Mn5PtNi6 [Pmmm], neutral O interstitial, 24-atom cell | r²SCAN (remark: doubtful: it relaxed to a cell whose proportions differ from the given one's by over 8%) | density of states within about 0.4 eV of the Fermi energy: 0.501 states/eV per atom | DOS spin polarization near EF: -35.81 % | net magnetic moment of the simulation cell (spin only): 47.74 μ_B | maximum local spin moment: 3.748 μ_B
ZrHf2S3Se3 [R3, No. 146], Bi_Zr center, substitution level 1/4 | mTASK | calculated maximum bandgap in the neighbourhood of the Fermi energy: 1.847 eV | calculated HOMO-LUMO energy gap ΔEHL: 0.000 eV